[MS-B86bl] AgAlSiSe₄ (space group I4̄): computed VBM–CBM gap = 2.12 eV
[r2SCAN] CaGa₂SiN₄ (space group I4̄2m), at 3 GPa (remark: without LO-TO splitting): highest phonon wavenumber at q = 0 (without LO–TO splitting) = 852 1/cm
[rev-vdW-DF2] HfZrCN (space group R3m): electronic DOS in a window of about ±0.2 eV centered on the Fermi energy = 0.242 states/eV per atom, mean Fermi velocity ⟨v_F⟩ = 8.497 10⁵ m/s
[HSE06] Cs₂SrCdCl₆ (space group Fm3̄m) (remark: without LO-TO splitting): highest phonon wavenumber at q = 0 (without LO–TO splitting) = 275 1/cm
[PBEsol] inverse Heusler Mn₂RuSn (remark: doubtful; without LO-TO splitting): highest phonon wavenumber at q = 0 (without LO–TO splitting) = 244 1/cm
[PBEsol] MgV2O6 (space group C2/m), at 4 GPa: lowest ω_opt(Γ) (< 0 if imaginary) = 177.5 1/cm, κ_l,avg (300 K) = 6.000 W/m-K, direction-averaged lattice contribution to the thermal conductivity at 300 K with every element isotopically pure = 6.016 W/m-K
[r2SCAN] BaLa₂SnO₆ (space group R3), +1.5% uniaxial strain along [0001]: strain energy = 0.792 meV per atom, applied uniaxial stress (σ > 0 for tension) = 1.017 GPa
[PBEsol] ScGa₆AlN₈ (space group P4̄2m): K_0 = 182 GPa
[r2SCAN] yttrium orthotantalate (YTaO₄) (space group C2/m): computed VBM–CBM gap = 4.35 eV; vs measured: YTaO4 (phase not stated): optical gap = 5.1 eV (absorbance spectrum)
[MEAM (force field)] CoPt₈ (space group I4/mmm), at 15 GPa: V/N = 14.0 Å³ per atom
[HSE06] Al2AsSb (space group P-4m2), +1.2% biaxial strain in the (001) plane: V/N = 26.3 Å³ per atom
[RPA@r2SCAN] Li2BaSnO4 (space group I-42m): ΔH_f = -2.28 eV atom⁻¹